## surface reaction SiHCl3* → SiHCl2* + Cl* on silicon-terminated TaSi2(10-12) precovered with 3.9 N(CH3)2/nm², slab area 1.53 × 10⁻¹⁴ cm² per cell
RPBE//rev-vdW-DF2 results
remark: the layer rearranges into a higher form than its reference, and a lower one may exist; the barrier may be too low, as DFT didn't follow the whole path
transition-state energy relative to the separately adsorbed products: 0.31 eV